DFT results

r²SCAN+rVV10 run on orthorhombic Rb2PdSe2 (Immm, No. 71) finished: bulk modulus divided by modulus of rigidity = 2.14, compressional wave velocity = 3.26 km s⁻¹, transverse acoustic velocity = 1.75 km s⁻¹, Debye velocity = 1.95 km s⁻¹, T_D = 189 K, κ_ph,min = 0.40 W/mK
r²SCAN run on monoclinic Sr3PtIn3 (C2/m, No. 12) (remark: metallic, and in good metals electrons carry most of the heat) finished: bulk modulus divided by modulus of rigidity = 2.22, compressional wave velocity = 3.13 km s⁻¹, transverse acoustic velocity = 1.66 km s⁻¹, Debye velocity = 1.86 km s⁻¹, T_D = 176 K, κ_ph,min = 0.36 W/mK
r²SCAN run on tetragonal Sc5As4S (I4/m, No. 87) (remark: metallic, and in good metals electrons carry most of the heat) finished: bulk modulus divided by modulus of rigidity = 1.45, compressional wave velocity = 6.26 km s⁻¹, transverse acoustic velocity = 3.75 km s⁻¹, Debye velocity = 4.15 km s⁻¹, T_D = 456 K, κ_ph,min = 1.0 W/mK
r²SCAN+rVV10 run on orthorhombic InSn2Te3 (Immm, No. 71) (remark: metallic, and in good metals electrons carry most of the heat) finished: bulk modulus divided by modulus of rigidity = 2.14, compressional wave velocity = 3.38 km s⁻¹, transverse acoustic velocity = 1.81 km s⁻¹, Debye velocity = 2.03 km s⁻¹, T_D = 192 K, κ_ph,min = 0.40 W/mK
r²SCAN run on SmCuAl (P-62m) (remark: metallic, and in good metals electrons carry most of the heat) finished: bulk modulus divided by modulus of rigidity = 2.14, compressional wave velocity = 4.43 km s⁻¹, transverse acoustic velocity = 2.38 km s⁻¹, Debye velocity = 2.66 km s⁻¹, T_D = 292 K, κ_ph,min = 0.70 W/mK
r²SCAN run on tetragonal LiAgAl2Se4 (I-4, No. 82) finished: bulk modulus divided by modulus of rigidity = 2.51, compressional wave velocity = 4.20 km s⁻¹, transverse acoustic velocity = 2.14 km s⁻¹, Debye velocity = 2.40 km s⁻¹, T_D = 248 K, κ_ph,min = 0.57 W/mK
r²SCAN+U run on CoGaRhO4 (P4122) finished: bulk modulus divided by modulus of rigidity = 2.75, compressional wave velocity = 6.71 km s⁻¹, transverse acoustic velocity = 3.32 km s⁻¹, Debye velocity = 3.73 km s⁻¹, T_D = 503 K, κ_ph,min = 1.5 W/mK
r²SCAN run on tetragonal RbLi2F3 (I4/mmm, No. 139) finished: bulk modulus divided by modulus of rigidity = 2.23, compressional wave velocity = 4.84 km s⁻¹, transverse acoustic velocity = 2.56 km s⁻¹, Debye velocity = 2.86 km s⁻¹, T_D = 371 K, κ_ph,min = 1.0 W/mK